Q: What does a mean-field microkinetic model on RPBE//rev-vdW-DF2 (worse than guessing on published processes) give for ABC-type thermal Rh ALD on Rh(111) (A = Rh(cod)Cp, B = O$_{2}$, C = NH$_{3}$) (doses: 10 Pa for 2 s then 100 Pa for 10 s then 100 Pa for 10 s, with 5 s purges, cod: 1,5-cyclooctadiene) (remark: this model missed its lab check; the model has no sink for the precursor's carbon, so any that stays limits growth; etching; that may be false, as this functional puts deposition too far uphill; the outcome rests on a by-product's vapour pressure, which is very unsure; etching may be this functional's error)?
A: The net Rh gain per ALD cycle at a substrate temperature of 400 °C is -1.5 atoms/nm².

Task: estimate the a mean-field microkinetic model on r2SCAN+rVV10//rev-vdW-DF2 (worse than guessing on published processes) result for plasma-free, thermal ALD of MnP-type RhSi on its own Si-terminated (011) face (indexed with b < a < c), dosing Rh(CO)2Cp before SiH$_{2}$Cl$_{2}$ (doses: 10 Pa for 2 s then 100 Pa for 10 s, with 5 s purges) (remark: this model missed its lab check; the model has no sink for the precursor's carbon, so any that stays limits growth; some by-products' volatility is assumed; self-limited growth, with solid SiC favoured).
Answer: net Rh gain per ALD cycle at a substrate temperature of 300 °C 0.20 atoms/nm² and net Si gain per ALD cycle at a substrate temperature of 300 °C 0.20 atoms/nm²